VRuCoPt (space group Pmmm) / AM05 / heat of formation: -0.31 eV/atom
Nb2Co3Sn2 (space group R3m) / BEEF-vdW (remark: doubtful: it includes the strain energy of another functional's geometry) / heat of formation: -0.12 eV/atom
Pb3CdS4 (space group I4/mmm) / PBEsol / heat of formation: -0.51 eV/atom
Nb4Re (space group I4/m) / WC (remark: doubtful: it includes the strain energy of another functional's geometry) / heat of formation: -0.15 eV/atom
Ge2Sn3ZnO6 (space group P4mm) / r2SCAN (remark: doubtful: it includes the strain energy of another functional's geometry) / heat of formation: -1.20 eV/atom
Fe3GaCd2 (space group P4/mmm) / MACE-MPA-0 (machine-learned potential) / heat of formation: 0.22 eV/atom
MoW6 (space group C2/m) / PBEsol / heat of formation: 0.00 eV/atom
WMo2Co2 (space group I4mm) / RPA@PBEsol (remark: doubtful: it includes the strain energy of another functional's geometry) / heat of formation: 0.13 eV/atom
PtCo3Ge2 (space group P-6m2) / PBEsol / heat of formation: -0.11 eV/atom
PbBiAsSe5 (space group P-1) / LDA (remark: doubtful: it includes the strain energy of another functional's geometry) / heat of formation: -0.13 eV/atom
C36H30S6 (space group P-1) / LDA (remark: doubtful: it includes the strain energy of another functional's geometry) / heat of formation: 0.03 eV/atom
FrRb2TaTe4 (space group P-42c), P222 chemical order, 33% hetero-pairs / HSE06 / heat of formation: -0.89 eV/atom
AgInVF6 (space group F-43m) / SCAN (remark: doubtful: it includes the strain energy of another functional's geometry) / heat of formation: -2.37 eV/atom
Ru2MoNiAl4 (space group P4mm) / HSE06 / heat of formation: -0.63 eV/atom
AuScBrI3 (space group P1) / rVV10 / heat of formation: -1.13 eV/atom
Bi5SnS5 (space group C2/m) / TM (remark: doubtful: it includes the strain energy of another functional's geometry) / heat of formation: -0.20 eV/atom